Simulation summary

Task: estimate the r2SCAN result for TiAs$_{2}$ (I4/mcm).
Answer: density 6.41 g/cm^3, decomposition energy (negative if stable) 53 meV atom⁻¹, cohesive energy 4.13 eV per atom and density of states at the Fermi energy 0.17 per eV per atom